First-principles data

TiSi (Pnma), free-standing 1.25 nm thick (001) film, 20 atomic layers, both faces Si/Ti-terminated and cut 1.13 Å above the next Si/Ti layer, 300 K, current along [010]; RPBE on rescaled r2SCAN geometries (remark: not checked against measurements); ballistic Landauer conductance per unit width at μ − E$_{F}$ = -0.2 eV: 6.29 G₀/nm; ballistic Landauer conductance per unit width at μ − E$_{F}$ = -0.1 eV: 5.96 G₀/nm; ballistic Landauer conductance per unit width at μ − E$_{F}$ = +0.1 eV: 5.04 G₀/nm; ballistic Landauer conductance per unit width at μ − E$_{F}$ = +0.2 eV: 4.76 G₀/nm
MoP (P$\bar{6}$m2), freestanding 0.8-nm-thick (0001)-oriented thin film, 5 atomic layers thick, Mo-terminated top and bottom, top side covered with 5.5 ordered F adatoms per nm², current in the [1$\bar{1}$00] direction at 300 K; PBEsol on rescaled r2SCAN geometries (remark: not checked against measurements); ballistic conductance per unit width G/W: 7.46 G₀/nm; Sharvin conductance per unit cross section G$_{Sh}$/A: 0.732 ×10¹⁵ S/m²; ratio of ballistic conductance per cross-sectional area to that of the bulk: 1.18; electrical conductivity normalized to the bulk value for the same constant relaxation time: 0.513
Ir (Fm$\bar{3}$m), freestanding 0.67-nm-thick (111)-oriented thin film, 3 atomic layers thick, top surface covered by an ordered oxygen overlayer at 7.8 atoms nm⁻², T = 300 K, current ∥ [1$\bar{2}$1]; r2SCAN (remark: not checked against measurements; magnetic here, unlike the bulk, perhaps spuriously; functionals differ widely on its moments); ballistic Landauer conductance per unit width at μ − E$_{F}$ = -0.2 eV: 13.0 G₀/nm; ballistic Landauer conductance per unit width at μ − E$_{F}$ = -0.1 eV: 13.5 G₀/nm; ballistic Landauer conductance per unit width at μ − E$_{F}$ = +0.1 eV: 12.5 G₀/nm; ballistic Landauer conductance per unit width at μ − E$_{F}$ = +0.2 eV: 12.5 G₀/nm
Nb (Im-3m), free-standing 0.23 nm thick (110) film, 1 atomic layer, 300 K, current along [001]; PBEsol + non-self-consistent spin-orbit coupling on rescaled r2SCAN geometries (remark: not checked against measurements); ballistic Landauer conductance per unit width at μ − E$_{F}$ = -0.2 eV: 6.32 G₀/nm; ballistic Landauer conductance per unit width at μ − E$_{F}$ = -0.1 eV: 7.36 G₀/nm; ballistic Landauer conductance per unit width at μ − E$_{F}$ = +0.1 eV: 8.64 G₀/nm; ballistic Landauer conductance per unit width at μ − E$_{F}$ = +0.2 eV: 8.56 G₀/nm
NiSi$_{2}$ (Fm$\bar{3}$m), freestanding 0.62-nm-thick (111)-oriented thin film, 6 atomic planes, both sides ending in Si 0.78 Å above the adjacent Ni plane as cut, ordered N overlayer adsorbed on the upper side at 8 atoms nm⁻², current in the [10$\bar{1}$] direction at 300 K; PBEsol on rescaled r2SCAN geometries (remark: not checked against measurements); ballistic conductance per unit width G/W: 3.46 G₀/nm; Sharvin conductance per unit cross section G$_{Sh}$/A: 0.431 ×10¹⁵ S/m²; ratio of ballistic conductance per cross-sectional area to that of the bulk: 0.738; electrical conductivity normalized to the bulk value for the same constant relaxation time: 0.448
RhAl (Pm-3m), free-standing 1.05 nm thick (110) film, 5 atomic layers, 300 K, current along [1-10]; PBEsol + non-self-consistent spin-orbit coupling on rescaled r2SCAN geometries (remark: not checked against measurements); ballistic conductance per unit width G/W: 4.83 G₀/nm; Sharvin conductance per unit cross section G$_{Sh}$/A: 0.356 ×10¹⁵ S/m²; ratio of ballistic conductance per cross-sectional area to that of the bulk: 0.845; electrical conductivity normalized to the bulk value for the same constant relaxation time: 0.713
Ta (Im-3m), free-standing 0.66 nm thick (100) film, 4 atomic layers, 300 K, current along [001]; r2SCAN (remark: not checked against measurements); ballistic Landauer conductance per unit width at μ − E$_{F}$ = -0.2 eV: 7.68 G₀/nm; ballistic Landauer conductance per unit width at μ − E$_{F}$ = -0.1 eV: 5.73 G₀/nm; ballistic Landauer conductance per unit width at μ − E$_{F}$ = +0.1 eV: 7.38 G₀/nm; ballistic Landauer conductance per unit width at μ − E$_{F}$ = +0.2 eV: 9.20 G₀/nm
TiSi$_{2}$ (Fddd), freestanding 1.98-nm-thick (111)-oriented thin film, slab of 32 atomic planes at 300 K, two silicon-terminated surfaces, each cut 0.28 Å above the next silicon plane, current flow parallel to [1$\bar{1}$0], indexed with a shortest and c longest; r2SCAN (remark: not checked against measurements; partly reconstructed from the ideal cut); ballistic conductance per unit width G/W: 11.2 G₀/nm; Sharvin conductance per unit cross section G$_{Sh}$/A: 0.439 ×10¹⁵ S/m²; ratio of ballistic conductance per cross-sectional area to that of the bulk: 0.706; electrical conductivity normalized to the bulk value for the same constant relaxation time: 0.381
ZrN (Fm-3m), free-standing 0.4 nm thick (111) film, 3 atomic layers, both faces Zr-terminated, 300 K, current along [10-1]; r2SCAN (remark: not checked against measurements; magnetic here, unlike the bulk, perhaps spuriously); ballistic conductance per unit width G/W: 5.44 G₀/nm; Sharvin conductance per unit cross section G$_{Sh}$/A: 1.06 ×10¹⁵ S/m²; ratio of ballistic conductance per cross-sectional area to that of the bulk: 0.941; electrical conductivity normalized to the bulk value for the same constant relaxation time: 0.501; percentage of ballistic conductance carried by majority-spin electrons: 31 %
Mo (Im$\bar{3}$m), freestanding 1.1-nm-thick (100)-oriented thin film, 7-monolayer film, J ∥ [011], 300 K; RPBE on rescaled r2SCAN geometries (remark: not checked against measurements; functionals differ widely on its moments); ballistic Landauer conductance per unit width at μ − E$_{F}$ = -0.2 eV: 10.9 G₀/nm; ballistic Landauer conductance per unit width at μ − E$_{F}$ = -0.1 eV: 13.5 G₀/nm; ballistic Landauer conductance per unit width at μ − E$_{F}$ = +0.1 eV: 14.5 G₀/nm; ballistic Landauer conductance per unit width at μ − E$_{F}$ = +0.2 eV: 14.4 G₀/nm
Al$_{3}$Sc (Pm$\bar{3}$m), freestanding 0.72-nm-thick (110)-oriented thin film, 5 atomic layers thick, Al-terminated top and bottom, top side covered with 4.2 ordered Cl adatoms per nm², current in the [1$\bar{1}$0] direction at 300 K; r2SCAN (remark: not checked against measurements); ballistic conductance per unit width G/W: 4.58 G₀/nm; Sharvin conductance per unit cross section G$_{Sh}$/A: 0.492 ×10¹⁵ S/m²; ratio of ballistic conductance per cross-sectional area to that of the bulk: 0.860; electrical conductivity normalized to the bulk value for the same constant relaxation time: 0.578; fraction of the adsorbate-free film's ballistic conductance along the same lattice direction: 0.754
Pt (Fm$\bar{3}$m), freestanding 1.76-nm-thick (100)-oriented thin film, 9-monolayer film, J ∥ [001], 300 K; RPBE on rescaled PBEsol geometries (remark: not checked against measurements); ballistic Landauer conductance per unit width at μ − E$_{F}$ = -0.2 eV: 40.1 G₀/nm; ballistic Landauer conductance per unit width at μ − E$_{F}$ = -0.1 eV: 38.8 G₀/nm; ballistic Landauer conductance per unit width at μ − E$_{F}$ = +0.1 eV: 31.5 G₀/nm; ballistic Landauer conductance per unit width at μ − E$_{F}$ = +0.2 eV: 28.3 G₀/nm
RuAl (Pm$\bar{3}$m), freestanding 1.04-nm-thick (100)-oriented thin film, 7 atomic layers thick, Al-terminated top and bottom, top side covered with 5.6 ordered N adatoms per nm², current in the [010] direction at 300 K; RPBE on rescaled r2SCAN geometries (remark: not checked against measurements); ballistic conductance per unit width G/W: 7.65 G₀/nm; Sharvin conductance per unit cross section G$_{Sh}$/A: 0.560 ×10¹⁵ S/m²; ratio of ballistic conductance per cross-sectional area to that of the bulk: 0.452; electrical conductivity normalized to the bulk value for the same constant relaxation time: 0.472; fraction of the adsorbate-free film's ballistic conductance along the same lattice direction: 0.748
Cu (Fm$\bar{3}$m), freestanding 3.1-nm-thick (111)-oriented thin film, 15-monolayer film, J ∥ [10$\bar{1}$], 300 K; r2SCAN (remark: not checked against measurements); ballistic conductance per unit width G/W: 46.6 G₀/nm; Sharvin conductance per unit cross section G$_{Sh}$/A: 1.17 ×10¹⁵ S/m²; ratio of ballistic conductance per cross-sectional area to that of the bulk: 0.993; electrical conductivity normalized to the bulk value for the same constant relaxation time: 0.935
Co (P6$_{3}$/mmc), freestanding 0.49-nm-thick (11$\bar{2}$0)-oriented thin film, 4-monolayer film, J ∥ [0001], 300 K; PBEsol (remark: not checked against measurements); ballistic conductance per unit width G/W: 6.97 G₀/nm; Sharvin conductance per unit cross section G$_{Sh}$/A: 1.10 ×10¹⁵ S/m²; ratio of ballistic conductance per cross-sectional area to that of the bulk: 0.794; electrical conductivity normalized to the bulk value for the same constant relaxation time: 0.832; percentage of ballistic conductance carried by majority-spin electrons: 49 %
CoAl (Pm$\bar{3}$m), freestanding 0.8-nm-thick (110)-oriented thin film, 4 atomic layers thick, top surface covered by an ordered chlorine overlayer at 8.9 atoms nm⁻², T = 300 K, current ∥ [001]; RPBE on rescaled PBEsol geometries (remark: not checked against measurements; the adsorbed atoms are so close that they probably repel and overlap); ballistic Landauer conductance per unit width at μ − E$_{F}$ = -0.2 eV: 11.3 G₀/nm; ballistic Landauer conductance per unit width at μ − E$_{F}$ = -0.1 eV: 9.74 G₀/nm; ballistic Landauer conductance per unit width at μ − E$_{F}$ = +0.1 eV: 7.29 G₀/nm; ballistic Landauer conductance per unit width at μ − E$_{F}$ = +0.2 eV: 6.47 G₀/nm
TiN (Fm$\bar{3}$m), freestanding 1.2-nm-thick (110)-oriented thin film, 8-monolayer film, J ∥ [001], 300 K; r2SCAN (remark: not checked against measurements); ballistic Landauer conductance per unit width at μ − E$_{F}$ = -0.2 eV: 13.7 G₀/nm; ballistic Landauer conductance per unit width at μ − E$_{F}$ = -0.1 eV: 14.8 G₀/nm; ballistic Landauer conductance per unit width at μ − E$_{F}$ = +0.1 eV: 16.0 G₀/nm; ballistic Landauer conductance per unit width at μ − E$_{F}$ = +0.2 eV: 16.7 G₀/nm
Al (Fm$\bar{3}$m), freestanding 0.69-nm-thick (111)-oriented thin film, 3 atomic layers thick, top surface covered by an ordered fluorine overlayer at 7.3 atoms nm⁻², T = 300 K, current ∥ [10$\bar{1}$]; RPBE on rescaled r2SCAN geometries (remark: not checked against measurements; partly reconstructed from the ideal cut); ballistic Landauer conductance per unit width at μ − E$_{F}$ = -0.2 eV: 12.9 G₀/nm; ballistic Landauer conductance per unit width at μ − E$_{F}$ = -0.1 eV: 13.4 G₀/nm; ballistic Landauer conductance per unit width at μ − E$_{F}$ = +0.1 eV: 13.8 G₀/nm; ballistic Landauer conductance per unit width at μ − E$_{F}$ = +0.2 eV: 14.1 G₀/nm
NiAl (Pm$\bar{3}$m), freestanding 1.21-nm-thick (110)-oriented thin film, 6 atomic layers thick, top surface covered by an ordered nitrogen overlayer at 8.6 atoms nm⁻², T = 300 K, current ∥ [001]; RPBE on rescaled r2SCAN geometries (remark: not checked against measurements); ballistic Landauer conductance per unit width at μ − E$_{F}$ = -0.2 eV: 11.9 G₀/nm; ballistic Landauer conductance per unit width at μ − E$_{F}$ = -0.1 eV: 12.3 G₀/nm; ballistic Landauer conductance per unit width at μ − E$_{F}$ = +0.1 eV: 11.7 G₀/nm; ballistic Landauer conductance per unit width at μ − E$_{F}$ = +0.2 eV: 11.2 G₀/nm
IrAl (Pm$\bar{3}$m), freestanding 0.64-nm-thick (110)-oriented thin film, 3 atomic layers thick, top surface covered by an ordered oxygen overlayer at 7.9 atoms nm⁻², T = 300 K, current ∥ [001]; PBEsol on rescaled r2SCAN geometries (remark: not checked against measurements); ballistic Landauer conductance per unit width at μ − E$_{F}$ = -0.2 eV: 6.82 G₀/nm; ballistic Landauer conductance per unit width at μ − E$_{F}$ = -0.1 eV: 7.27 G₀/nm; ballistic Landauer conductance per unit width at μ − E$_{F}$ = +0.1 eV: 7.31 G₀/nm; ballistic Landauer conductance per unit width at μ − E$_{F}$ = +0.2 eV: 7.30 G₀/nm
Mo$_{2}$N (I4$_{1}$/amd), freestanding 0.75-nm-thick (101)-oriented thin film, 12-atomic-layer slab, Mo-terminated on both sides, unrelaxed spacing of 0.94 Å to the subsurface Mo/N layer, T = 300 K, transport along [010]; RPBE on rescaled r2SCAN geometries (remark: not checked against measurements); ballistic conductance per unit width G/W: 5.16 G₀/nm; Sharvin conductance per unit cross section G$_{Sh}$/A: 0.529 ×10¹⁵ S/m²; ratio of ballistic conductance per cross-sectional area to that of the bulk: 0.573; electrical conductivity normalized to the bulk value for the same constant relaxation time: 0.403
NbAs (I41md), free-standing 0.59 nm thick (001) film, 4 atomic layers, unlike faces with the top one Nb-terminated, with 8.3 Cl atoms/nm² adsorbed in an ordered layer on the top face, 300 K, current along the more conductive in-plane <100> axis; PBEsol + non-self-consistent spin-orbit coupling on rescaled r2SCAN geometries (remark: not checked against measurements); ballistic conductance per unit width G/W: 5.50 G₀/nm; Sharvin conductance per unit cross section G$_{Sh}$/A: 0.730 ×10¹⁵ S/m²; ratio of ballistic conductance per cross-sectional area to that of the bulk: 15.7; electrical conductivity normalized to the bulk value for the same constant relaxation time: 12.0
PtAl (P2$_{1}$3), freestanding 1.22-nm-thick (100)-oriented thin film, slab of 10 atomic layers ending in Al/Pt on each side, both truncated 0.92 Å above the next Al/Pt plane, 300 K, current flow along the in-plane <100> axis of lower conductance; r2SCAN (remark: not checked against measurements); ballistic conductance per unit width G/W: 4.91 G₀/nm; Sharvin conductance per unit cross section G$_{Sh}$/A: 0.312 ×10¹⁵ S/m²; ratio of ballistic conductance per cross-sectional area to that of the bulk: 1.54; electrical conductivity normalized to the bulk value for the same constant relaxation time: 1.51
W (Im$\bar{3}$m), freestanding 0.67-nm-thick (110)-oriented thin film, 3-monolayer film, J ∥ [001], 300 K; RPBE on rescaled r2SCAN geometries (remark: not checked against measurements); ballistic conductance per unit width G/W: 11.4 G₀/nm; Sharvin conductance per unit cross section G$_{Sh}$/A: 1.31 ×10¹⁵ S/m²; ratio of ballistic conductance per cross-sectional area to that of the bulk: 1.45; electrical conductivity normalized to the bulk value for the same constant relaxation time: 1.12
Ru (P63/mmc), free-standing 1.17 nm thick (10-10) film, 10 atomic layers, both faces Ru-terminated and cut 0.78 Å above the next layer, with 8.7 O atoms/nm² adsorbed in an ordered layer on the top face, 300 K, current along [1-210]; r2SCAN (remark: not checked against measurements; magnetic here, unlike the bulk, perhaps spuriously; functionals differ widely on its moments); ballistic Landauer conductance per unit width at μ − E$_{F}$ = -0.2 eV: 18.1 G₀/nm; ballistic Landauer conductance per unit width at μ − E$_{F}$ = -0.1 eV: 18.0 G₀/nm; ballistic Landauer conductance per unit width at μ − E$_{F}$ = +0.1 eV: 19.2 G₀/nm; ballistic Landauer conductance per unit width at μ − E$_{F}$ = +0.2 eV: 20.1 G₀/nm
Rh (Fm$\bar{3}$m), freestanding 1.75-nm-thick (110)-oriented thin film, 13-monolayer film, J ∥ [001], 300 K; r2SCAN (remark: not checked against measurements; magnetic here, unlike the bulk, perhaps spuriously; functionals differ widely on its moments); ballistic conductance per unit width G/W: 25.5 G₀/nm; Sharvin conductance per unit cross section G$_{Sh}$/A: 1.13 ×10¹⁵ S/m²; ratio of ballistic conductance per cross-sectional area to that of the bulk: 0.475; electrical conductivity normalized to the bulk value for the same constant relaxation time: 0.269; ballistic conductance fraction max(G↑, G↓)/(G↑ + G↓): 50 %
Ru2Si (Pnma), free-standing 0.44 nm thick (100) film, 10 atomic layers, both faces Ru-terminated and cut 0.18 Å above the next Si layer, 300 K, current along [010]; PBEsol + non-self-consistent spin-orbit coupling on rescaled r2SCAN geometries (remark: not checked against measurements; functionals differ widely on its moments); ballistic conductance per unit width G/W: 5.64 G₀/nm; Sharvin conductance per unit cross section G$_{Sh}$/A: 0.999 ×10¹⁵ S/m²; ratio of ballistic conductance per cross-sectional area to that of the bulk: 1.37; electrical conductivity normalized to the bulk value for the same constant relaxation time: 0.967
Os (P63/mmc), free-standing 3.09 nm thick (10-10) film, 26 atomic layers, both faces Os-terminated and cut 0.79 Å above the next layer, 300 K, current along [1-210]; PBEsol + non-self-consistent spin-orbit coupling on rescaled r2SCAN geometries (remark: not checked against measurements; functionals differ widely on its moments); ballistic conductance per unit width G/W: 41.0 G₀/nm; Sharvin conductance per unit cross section G$_{Sh}$/A: 1.03 ×10¹⁵ S/m²; ratio of ballistic conductance per cross-sectional area to that of the bulk: 0.917; electrical conductivity normalized to the bulk value for the same constant relaxation time: 0.757
NiSi (Pnma), freestanding 1.17-nm-thick (010)-oriented thin film, 7 atomic layers thick, top surface covered by an ordered oxygen overlayer at 3.5 atoms nm⁻², T = 300 K, current ∥ [100]; PBEsol on rescaled r2SCAN geometries (remark: not checked against measurements); ballistic conductance per unit width G/W: 7.11 G₀/nm; Sharvin conductance per unit cross section G$_{Sh}$/A: 0.473 ×10¹⁵ S/m²; ratio of ballistic conductance per cross-sectional area to that of the bulk: 0.723; electrical conductivity normalized to the bulk value for the same constant relaxation time: 0.450; fraction of the adsorbate-free film's ballistic conductance along the same lattice direction: 0.788
CoSi$_{2}$ (Fm$\bar{3}$m), freestanding 0.61-nm-thick (111)-oriented thin film, 6 atomic planes, both sides ending in Si 0.77 Å above the adjacent Co plane as cut, ordered H overlayer adsorbed on the upper side at 8.2 atoms nm⁻², current in the [1$\bar{2}$1] direction at 300 K; PBEsol on rescaled r2SCAN geometries (remark: not checked against measurements); ballistic Landauer conductance per unit width at μ − E$_{F}$ = -0.2 eV: 5.65 G₀/nm; ballistic Landauer conductance per unit width at μ − E$_{F}$ = -0.1 eV: 4.92 G₀/nm; ballistic Landauer conductance per unit width at μ − E$_{F}$ = +0.1 eV: 4.12 G₀/nm; ballistic Landauer conductance per unit width at μ − E$_{F}$ = +0.2 eV: 4.19 G₀/nm
TiAl (P4/mmm), free-standing 0.7 nm thick (110) film, indices of the four-atom cell, 5 atomic layers, both faces Al-terminated, 300 K, current along [1-10]; r2SCAN (remark: not checked against measurements; magnetic here, unlike the bulk, perhaps spuriously; functionals differ widely on its moments); ballistic Landauer conductance per unit width at μ − E$_{F}$ = -0.2 eV: 7.22 G₀/nm; ballistic Landauer conductance per unit width at μ − E$_{F}$ = -0.1 eV: 6.97 G₀/nm; ballistic Landauer conductance per unit width at μ − E$_{F}$ = +0.1 eV: 6.67 G₀/nm; ballistic Landauer conductance per unit width at μ − E$_{F}$ = +0.2 eV: 6.00 G₀/nm
NbSi$_{2}$ (P6$_{2}$22), freestanding 0.88-nm-thick (0001)-oriented thin film, 4-monolayer film, J ∥ [11$\bar{2}$0], 300 K; PBEsol on rescaled r2SCAN geometries (remark: not checked against measurements); ballistic Landauer conductance per unit width at μ − E$_{F}$ = -0.2 eV: 6.11 G₀/nm; ballistic Landauer conductance per unit width at μ − E$_{F}$ = -0.1 eV: 7.09 G₀/nm; ballistic Landauer conductance per unit width at μ − E$_{F}$ = +0.1 eV: 6.97 G₀/nm; ballistic Landauer conductance per unit width at μ − E$_{F}$ = +0.2 eV: 5.99 G₀/nm